Calculated properties

Q: What does r²SCAN give for Ca3Sc3ZnS8 in R-3m?
A: The density of electronic states g(E) within roughly 0.4 eV on either side of the Fermi level is 0.247 states/eV per atom.

Q: What does PBE0-1/3 give for Cu2In2Se3S in #5?
A: The calculated band gap is 2.28 eV.
As measured, CuInS0.5Se1.5 (alloy, I-42d) has a band gap of 1.0 eV (film, spray pyrolysis).

Q: What does GGA-PBEsol give for a neutral K_i center in Cs2KInBr4 in #10 (32-atom cell)?
A: The calculated maximum gap around the Fermi energy is 2.090 eV and the calculated occupied-unoccupied gap is 0.493 eV.

Task: estimate the HSE result for Ag4TaNb3O12 in Im-3m.
Answer: calculated band gap 2.89 eV

Q: What does rev-vdW-DF2 give for BaSrPdGa(11-20) surface in #160 (4.4 Å film)?
A: The calculated band gap is 0.00 eV.

Task: estimate the r²SCAN result for La2Ni2Ga(100) surface in #65 (5.9 Å film).
Answer: mean nearest-neighbor separation 2.614 angstrom, distance between the top and bottom atomic planes of the slab 4.021 angstrom and minimum distance between any two atoms 2.465 angstrom

Q: What does r²SCAN give for a neutral v_Ti center (14-fold site) in ScTi4Rh5 in #123 (40-atom cell, from the pure elements)?
A: The formation enthalpy is 1.71 eV.

Q: What does WC give for ZrPt4Au4 in #139 (remark: doubtful: it includes the strain energy of another functional's geometry)?
A: The enthalpy of formation is -0.32 eV per atom.

Q: What does HSE12s+SOC give for LaCoC(010) surface in #14 (12.5 Å film) (remark: doubtful: it includes the strain energy of another functional's geometry)?
A: The surface energy is 1.14 J m⁻².

Q: What does HSE give for BaCaPb(100) surface in #129 (10.5 Å film)?
A: The EA is 2.38 eV.

Task: estimate the HSE result for Ni substituting for In in InN in F-43m (6.25% Ni).
Answer: calculated maximum gap around the Fermi energy 0.644 eV, calculated occupied-unoccupied gap 0.644 eV, net spin magnetization integrated over the cell 3 Bohr magnetons and highest spin moment of any atom 1.914 Bohr magnetons
In the lab, undoped InN (zincblende, F-43m) shows a band gap of 0.61 eV (direct).

Task: estimate the PBEsol+DMFT result for Ti2W2CrMoCo10 in Imm2.
Answer: maximum dynamically screened moment of a d shell in the paramagnetic state 1.424 Bohr magnetons and largest unscreened (instantaneous) d-shell local moment 2.367 Bohr magnetons

Task: estimate the r2SCAN+SOC result for V2Ta3Nb2C7 in R3m (remark: doubtful: it includes the strain energy of another functional's geometry).
Answer: enthalpy of formation -0.65 eV per atom

Q: What does HSE give for cubic Ag2WO4?
A: The volume is 15.0 Å3/atom.

Q: What does r²SCAN give for a Ca_Sr center (3-fold site) in Sr5Pd2In in #69 (1 in 20)?
A: The density of electronic states g(E) within roughly 0.4 eV on either side of the Fermi level is 0.503 states/eV per atom.

Task: estimate the r2SCAN+rVV10 result for TaNiSi(11-20) surface in #166 (7.7 Å film).
Answer: work function Φ 4.47 eV

Task: estimate the GGA-PBEsol result for BaIr4Si4(001) surface in #87 (6.1 Å film).
Answer: density of electronic states g(E) within roughly 0.2 eV on either side of the Fermi level 0.642 states/eV per atom

Task: estimate the PBEsol+U result for tetragonal Zn2TiO4.
Answer: calculated maximum gap around the Fermi energy 2.769 eV and calculated occupied-unoccupied gap 2.769 eV
Experimentally, Zn2TiO4 (cubic inverse spinel, Fd-3m) has an optical gap of 3.56 eV (direct Tauc plot, phase assigned within multiphase powder, diffuse reflectance Tauc plot).

Q: What does r2SCAN+D4 give for a neutral v_Cd center (4-fold site) in Cd2OS in #62 (32-atom cell, from the pure elements)?
A: The formation enthalpy is 4.15 eV.

Task: estimate the HSE result for the (010) surface of La8Ag2Al in C2/m (7.7 Å film).
Answer: calculated band gap 0.00 eV

Q: What does GGA-PBEsol give for an Ir_Si center (site 2 of 2) in coesite (SiO2) (1 in 8)?
A: The calculated occupied-unoccupied gap is 0.555 eV.

Q: What does GGA-PBEsol give for Sc substituting for Ba in Ruddlesden-Popper Ba2SnO4 in I4/mmm (1 in 10)?
A: The energy of substitution is 1.02 eV.

Task: estimate the SevenNet-0 (machine-learned potential) result for Sr2SbBr in #141.
Answer: bulk modulus B_0 43 GPa

Task: estimate the WC result for a neutral v_Ga center (site 3 of 5) in Ba2CuGa7 in #99 (30-atom cell, from the pure elements) (remark: doubtful: it includes the strain energy of another functional's geometry).
Answer: formation enthalpy 1.54 eV

Q: What does r2SCAN+rVV10 give for Hg3InGa2Te3I3 in #157?
A: The enthalpy of formation is -0.45 eV per atom.

Q: What does r2SCAN+rVV10 give for Ti substituting for Si in SiN2 in Pa-3 (1 in 16) (remark: doubtful)?
A: The calculated maximum gap around the Fermi energy is 3.049 eV.

Q: What does r²SCAN give for HfZr2N(010) surface in #71 (6.6 Å film)?
A: The mean nearest-neighbor separation is 2.218 angstrom, the distance between the top and bottom atomic planes of the slab is 4.652 angstrom and the minimum distance between any two atoms is 2.061 angstrom.

Task: estimate the MACE-MPA-0 (machine-learned potential) result for Fe5Ni7 in #12.
Answer: bulk modulus B_0 180 GPa

Task: estimate the HSE result for Rb2SrSnTe4(100) surface in #121 (13.0 Å film).
Answer: EA 3.67 eV

Task: estimate the GGA-PBEsol result for MnFe6Ge6(10-11) surface in #191 (7.5 Å film).
Answer: mean nearest-neighbor separation 2.404 angstrom, distance between the top and bottom atomic planes of the slab 6.352 angstrom and minimum distance between any two atoms 2.265 angstrom

Q: What does rVV10 give for the (110) surface of Nb2Rh2InSb in I-42d (8.7 Å film) (remark: doubtful: it includes the strain energy of another functional's geometry)?
A: The surface energy is 1.92 J m⁻².

Task: estimate the WC result for a neutral Ca-on-Bi antisite in BaCaBiBr in R-3m (32-atom cell) (remark: doubtful: a missing or small moment may come from starting with too little spin, or none).
Answer: net spin magnetization integrated over the cell 0.000 Bohr magnetons and highest spin moment of any atom 0.000 Bohr magnetons